Computed values

Crystal	Space group	Theory	Remark	Result
YRhP	P-62m, no. 189	DFT (PBE)	-	heat of formation -1.25 eV/atom
3C-SiC, doped with 10^19 cm⁻³ Al, grown at 1800 °C with anion share 0.5 and 10^−1 bar of hydrogen, annealed at 1200 °C	-	r²SCAN	hydrogen from H2 or its compound with the anion, whichever gives it the lower chemical potential	common logarithm of the number of holes per cubic centimeter 18.86; acceptor ionization energy 0.0839 eV; chemical-potential supersaturation -0.766 eV